HSE gives BaAg2PbSi (space group No. 107) a computed bandgap energy of 0.00 eV.

BLYP gives Ag2Pd2SbAs (space group No. 99) (at the lattice parameters of Rh2Pd2SbAs) a computed bandgap energy of 0.00 eV.

PBE0 gives YAuO2 (space group No. 194) a computed bandgap energy of 4.39 eV.

mBEEF predicts that CrMn3Ni2 (space group No. 38) has a computed bandgap energy of 0.00 eV.

r²SCAN gives Co4Ag3 (space group R-3m) (+1.5% uniaxial strain along [11-20]) a computed bandgap energy of 0.00 eV.

r2SCAN+D3(BJ) gives C6H16O14 (space group P-1) (at 8 GPa) a computed bandgap energy of 6.04 eV.

HSE predicts that BeSe (space group P63/mmc) has a computed bandgap energy of 1.06 eV. In the lab, BeSe (F-43m) shows a band gap of 4.2 eV.

r²SCAN predicts that LiSr2CuO4 (space group No. 123) (at the lattice parameters of LiSr2AgO4) has a computed bandgap energy of 0.45 eV.

PBEsol+DMFT predicts that Mn3NiAl4 (space group Fmmm) has a computed bandgap energy of 0.00 eV.

revPBE0 gives KInS2 (space group No. 33) (biaxially strained by +1% in the (100) plane) a computed bandgap energy of 3.85 eV.

GGA-PBEsol gives Ga2Al2NAs3 (space group Cm) a computed bandgap energy of 0.00 eV.

LDA gives Cu3IrCd8 (space group No. 221) a computed bandgap energy of 0.00 eV.

PBEsol+DMFT predicts that Mn5Ga (space group Cmmm) (-0.5% biaxial strain in the (001) plane) has a computed bandgap energy of 0.00 eV.

HSE predicts that Lu2CN2O2 (space group No. 194) has a computed bandgap energy of 5.16 eV.

HSE gives TiMo2Ni (space group No. 166) a computed bandgap energy of 0.00 eV.

evGW@r2SCAN gives PdSe5SF2 (space group No. 1) a computed bandgap energy of 2.19 eV.